With r2SCAN, we obtain for an O atom (bonded to 1 Ga and 2 Zn; to 2 Ga and 1 Zn without the defect; 2.40 Å from the defect) at an O vacancy (charge +2; the missing O was bonded to 1 In, 1 Ga and 2 Zn; nearest metals Zn at 2.2 Å, Zn at 2.4 Å, In at 2.4 Å, Ga at 3.0 Å and In at 3.6 Å) in InGaZnO4 (amorphous) (remark: such values missed their lab check; a learned potential made the glass; includes a lasting rearrangement of the glass) a C_Q(¹⁷O) of 5.43 MHz and an asymmetry parameter of the nuclear quadrupole interaction of 0.68.